Calculated properties

- Zr16Mg8N23Se in Pm, monoclinic, spin-unpolarized: r²SCAN density 5.98 g/cm³, cohesive energy 6.21 eV/atom, states at Fermi level 0.185 per eV per atom